Simulation summary

formula	symmetry	theory	remark	result	observed
La2ReO5	I4/m	HSE	-	computed least direct gap 2.13 eV	-
RbTaTeO6	#13	HSE	-	net moment 0.00 μB/atom	-
MgAl2O4 spinel	-	r²SCAN	-	electronic permittivity by r2SCAN 2.90	electronic permittivity 3 (from n squared)
Li6Mg5Ni14Cu4Bi16(0001) surface	#166	RPBE	on (0001), next to Ni	barrier to splitting gaseous H2 in RPBE 0.36 eV; barrier to splitting adsorbed H2 in RPBE 0.42 eV; transition-state energy for splitting H2 in RPBE 0.36 eV; energy of H2's fragments side by side in RPBE 0.14 eV	-
LuNi3B2	#65	r²SCAN	-	bulk modulus 210 GPa	-
Sr5As2O8	Pmn21	HSE	-	computed least direct gap 4.29 eV; density 4.38 g/cm³	-
Cs2RuRh3Sb4	#8	r2SCAN+rVV10	-	density 6.99 g/cm³; energy above competing phases 3 meV/atom; cohesive energy 4.17 eV/atom; states at Fermi level 0.23 per eV per atom	-
Ni13Pt11(0001) surface	#164	r²SCAN	-	surface energy 1.67 J/m2	-
ZrSnO4	P2/c	r²SCAN	-	mean surface energy of the equilibrium shape 1.39 J/m²; share of the equilibrium shape on its main form of face 31 %; flatness of the equilibrium shape 1.07; elongation of the equilibrium shape 1.06; sphericity of the equilibrium shape 0.93; formation energy of a 5 nm particle -2.629 eV per atom	-
hexagonal RbZnF3	P63/mmc	r²SCAN	-	bulk modulus 68 GPa	-
CdTi4(AsO4)6	P21/c	r²SCAN	-	energy of formation -2.00 eV/atom	-
SnV4O12	#2	r²SCAN	-	volume 12.0 Å³/atom	-
Mo3NiSi4	R3	r²SCAN	-	net moment 0.00 μB/atom	-
SrHfTeO6	#149	HSE	-	computed least direct gap 4.75 eV	-
HfSnO4(017) surface	#38	r²SCAN	-	surface energy 1.48 J/m2	-
Hf5NbC5(101) surface	#12	r²SCAN	-	surface energy 1.84 J/m2	-
YThSi2(210) surface	#11	r²SCAN	-	surface energy 1.14 J/m2	-
FeIrSn	#216	r²SCAN	-	volume 18.5 Å³/atom	-
Ni3RuPt2	#12	r²SCAN	-	energy of formation -0.01 eV/atom	-
Ru2TaWO8	#44	r²SCAN	-	energy of formation -1.99 eV/atom	-
Li2Ti4N5	C2/m	r²SCAN	-	energy of formation -1.51 eV/atom	-
Sc5N7	#123	r²SCAN	-	net moment 0.00 μB/atom	-
YOs2B2	#129	r²SCAN	-	net moment 0.00 μB/atom	-
Ni8CoSn4Te8	#194	r²SCAN	the magnetic order is undecided	net moment 0.12 μB/atom	-